First-principles data

crystal & space group & case & theory & remark & result \\
\hline
corundum (Al$_2$O$_3$) & - & substitutional Ni impurity at the Al site, charge -1, spin 1, about C3 symmetry, nucleus: O with 4 Al at 1.83 to 2.01 Å, 4.2 Å from the atom with the most spin, mean of 3 alike & DD-PBE0 on HSE06 geometries & - & a$_{iso}$(¹⁷O) -0.88 MHz; electron–nuclear dipolar coupling constant T for ¹⁷O (A∥ = A$_{iso}$ + 2T) -0.24 MHz; ¹⁷O quadrupolar coupling constant C$_Q$ 2.30 MHz; atomic spin population (Voronoi partitioning) 0.002 electrons \\
polar orthorhombic HfO$_2$ & Pca2$_1$, No. 29 & substitutional Ti impurity at the Hf site adjacent to a substitutional Zr impurity at the Hf site, charge -1, spin 1/2, about C1 symmetry, nucleus: O with 3 Hf at 2.09 to 2.20 Å and 1 Ti at 2.18 Å, 2.18 Å from the atom with the most spin & r2SCAN on HSE06 geometries & the electron may be partly the host's own; in a test radical the isotropic part was over 25% off the all-electron value & a$_{iso}$(¹⁷O) -0.01 MHz; electron–nuclear dipolar coupling constant T for ¹⁷O (A∥ = A$_{iso}$ + 2T) -2.27 MHz \\
monoclinic ZrO$_2$ & P2$_1$/c, No. 14 & substitutional Mn impurity at the Zr site, charge 0, spin 3/2, about C1 symmetry, nucleus: O with 1 Mn at 1.93 Å and 2 Zr at 2.18 to 2.21 Å, 1.93 Å from the atom with the most spin & HSE06 & - & a$_{iso}$(¹⁷O) 2.08 MHz; electron–nuclear dipolar coupling constant T for ¹⁷O (A∥ = A$_{iso}$ + 2T) 5.15 MHz; ¹⁷O quadrupolar coupling constant C$_Q$ -5.91 MHz; electric field gradient asymmetry parameter 0.24; atomic spin population (Voronoi partitioning) -0.021 electrons; spin-up minus spin-down s occupation in the atom's PAW sphere -0.001 electrons \\